Simulation summary

formula & symmetry & case & theory & remark & Voronoi spin population of the atom [electrons] \\
\hline
polar orthorhombic hafnium oxide & Pca21 & complex formed by titanium on the hafnium site and silicon on the hafnium site, charge +1, spin 1/2, about C1 symmetry, nucleus: Ti with 6 O at 1.84 to 2.24 Å, part of the defect, 5.13 Å from the atom with the most spin & r2SCAN on HSE06 geometries & a lower, rearranged state exists; the electron may be partly the host's own & 0.000 \\